DFT results

Formula & Symmetry & Case & Functional & Mean transverse strain [%] \\
\hline
rhombohedral AlGa4BN6 & R3 & -1% uniaxial strain along [0001] & DFT (r2SCAN) & 0.199 \\
rhombohedral SrRaSTe & R3m & +1% uniaxial strain along [0001] & DFT (r2SCAN) & -0.304 \\
hexagonal PdSrSb & P-6m2 & +3% uniaxial strain along [1-100] & DFT (r2SCAN) & -0.965 \\
4H-zinc monosulfide & - & +2.4% uniaxial strain along [11-20] & DFT (r2SCAN) & -0.707 \\
rutile germanium(IV) oxide & - & -1% uniaxial strain along [110] & DFT (r2SCAN) & 0.115 \\
rhombohedral TlLi2AsI6 & R-3 & +2% uniaxial strain along [0001] & DFT (r2SCAN) & -0.321 \\
rhombohedral B4N2PAs & R3m & -0.5% uniaxial strain along [0001] & hybrid DFT (HSE06) & 0.072 \\
rhombohedral HgMgLi2F6 & R3 & +2% uniaxial strain along [0001] & DFT (r2SCAN) & -0.410 \\
AuLiCuPSe4 & I-4 & +1% uniaxial strain along [001] & hybrid DFT (HSE06) & -0.356 \\
δ-Ni2Al3 & - & -3% uniaxial strain along [11-20] & DFT (r2SCAN) & 0.746 \\
tetragonal PdBaGe3 & I4mm & -2% uniaxial strain along [110] & DFT (r2SCAN) & 0.610 \\
Mg3ZnO4 & P-6m2 & +1% uniaxial strain along [11-20] & DFT (r2SCAN) & -0.384 \\
trigonal Hf2N2S & P-3m1 & +1.5% uniaxial strain along [0001] & DFT (r2SCAN) & -0.316 \\
2H-tantalum(IV) selenide & - & -0.8% uniaxial strain along [1-100] & r2SCAN+D3(BJ) & 0.174 \\
3R-moly disulfide & - & +1.5% uniaxial strain along [11-20] & rev-vdW-DF2 & -0.360 \\
tetragonal Bi2O2Te (bismuth oxytelluride) & I4/mmm & +1% uniaxial strain along [001] & DFT (r2SCAN) & -0.214 \\
trigonal Ca2BaP2 & P-3m1 & -1.5% uniaxial strain along [11-20] & DFT (r2SCAN) & 0.491 \\
Sr2Fe2OS2Cl2 & I4/mmm & -1% uniaxial strain along [001] & DFT (r2SCAN) & 0.169 \\
trigonal Zn2Ni2NbTi & P-3m1 & -2% uniaxial strain along [1-100] & DFT (r2SCAN) & 0.572 \\
tetragonal Zn3S2Te & I-4m2 & -1% uniaxial strain along [001] & DFT (r2SCAN) & 0.359 \\
Ti2Mo2S5Te3 & P3m1 & +1.5% uniaxial strain along [1-100] & r2SCAN+D3(BJ) & -0.471 \\
rhombohedral Sn4Au2Pd & R-3m & +3% uniaxial strain along [0001] & DFT (r2SCAN) & -1.027 \\
Zr2SSeTe2 & P3m1 & +0.5% uniaxial strain along [11-20] & r2SCAN+D3(BJ) & -0.101 \\
1T-hafnium(IV) selenide & P-3m1 & +1% uniaxial strain along [0001] & r2SCAN+D3(BJ) & -0.048 \\